{"formula": "RbAgCl₂", "sg": "Cmcm, No. 63", "xc": "HSE06", "theoretical band gap [eV]": 3.6}
{"formula": "C₆H₆CuN₈O₄", "sg": "P2₁/c, No. 14", "xc": "r²SCAN+rVV10", "compression modulus [GPa]": 21}
{"formula": "Mg₂Ni₂Ge", "sg": "Immm, No. 71", "xc": "r²SCAN", "R at λ = 450 nm [%]": 46, "R at λ = 550 nm [%]": 51, "R at λ = 633 nm [%]": 55, "R at λ = 650 nm [%]": 55}
{"formula": "YRhP", "sg": "P-6m2, No. 187", "xc": "r²SCAN", "enthalpy of formation [eV/atom]": -1.4}
{"formula": "HfZr2Zn", "sg": "P4/mmm", "xc": "r²SCAN", "magnitude of CQ(Zr) [MHz]": 1.65, "highest ν_NQR(Zr) [MHz]": 0.496, "electric field gradient Vzz at Zn [×10²¹ V/m²]": -1.84, "Zn quadrupolar asymmetry parameter ηQ": 0.00, "magnitude of CQ(Zn) [MHz]": 5.43, "highest ν_NQR(Zn) [MHz]": 1.63}
{"formula": "RuIrGaSi", "sg": "F-43m, No. 216", "xc": "r²SCAN", "average Bader volume per Ru atom [Å³]": 15.1, "average Bader volume per Ir atom [Å³]": 17.9, "average Bader volume per Ga atom [Å³]": 9.6, "average Bader volume per Si atom [Å³]": 9.8}
{"formula": "MnNiCu₂", "sg": "I4/mmm, No. 139", "xc": "r²SCAN", "unscreened intraband plasma energy [eV]": 6.16, "smallest principal value of unscreened ħω_p [eV]": 5.96, "ħω of the lowest plasmon [eV]": 11.35, "LSPR quality factor −ε′/ε″ (λ = 633 nm)": 0.00, "fraction of incident sunlight absorbed by an opaque specimen [%]": 39, "T_lum (film thickness 10 nm) [%]": 22}
{"formula": "Fr₃MnH₅", "sg": "I4/mcm, No. 140", "xc": "r²SCAN+rVV10", "energy above the convex hull [meV per atom]": 0.0, "mass per unit volume [g/cc]": 5.50, "formation energy with SOC [eV/atom]": -0.236}
{"formula": "Hf₂GaSb₃", "sg": "P-4m2, No. 115", "xc": "r²SCAN", "density of states at the Fermi energy [per eV per atom]": 0.34}
{"formula": "NaSrBeF₅", "sg": "C2/c, No. 15", "xc": "r²SCAN", "volume [Å3/atom]": 13}
{"formula": "NaTlCeS₃", "sg": "P2₁/m, No. 11", "xc": "r²SCAN+rVV10", "effective mass of holes in the a direction [mₑ]": 0.98, "effective hole mass parallel to b [mₑ]": 2.2, "hole effective mass perpendicular to the ab plane [mₑ]": 23}
{"formula": "NbAuZnAl", "sg": "Pmmm, No. 47", "xc": "r²SCAN", "compression modulus [GPa]": 153}
{"formula": "BaMgAg₂Zn", "sg": "Imm2, No. 44", "xc": "r²SCAN", "enthalpy of formation [eV/atom]": -0.2}
{"formula": "YCu7O12", "sg": "Im-3", "xc": "r²SCAN", "∂Eg/∂p [meV/GPa]": 2.1, "theoretical band gap volume deformation potential [eV]": -0.44, "theoretical dE_g^dir/d ln V [eV]": -1.20, "log-log slope of magnetic moment versus volume": 0.24, "bulk modulus of elasticity [GPa]": 210}
{"formula": "KCeNbO₅", "sg": "C2/c, No. 15", "xc": "r²SCAN shifted to the HSE06 gap", "direct optical absorption onset E_onset at 1 μm⁻¹ [eV]": 4.53, "theoretical absorption onset energy minus bandgap [eV]": 0.54, "direct optical absorption onset E_onset at 10 μm⁻¹ [eV]": 4.82, "linear absorption coefficient (direct transitions, 589 nm) [per μm]": 0.00, "photovoltaic efficiency limit of a 0.5 μm film from direct optical transitions [%]": 0.0}
{"formula": "FrLiBeF₄", "sg": "P2₁/c, No. 14", "xc": "r²SCAN", "average Fr Bader charge [e]": 0.95, "average Li Bader charge [e]": 0.91, "average Be Bader charge [e]": 1.78, "average F Bader charge [e]": -0.91}